We ran PBE0-D3(BJ) on gaseous CH2CCHNCH2 and found that its shortest C-H bond length is 1.080 Å, its maximum C-H bond length is 1.10 Å, its d_min(C-C) is 1.290 Å, its longest carbon-carbon bond length is 1.31 Å, its shortest C-N bond length is 1.270 Å and its maximum C-N bond length is 1.39 Å.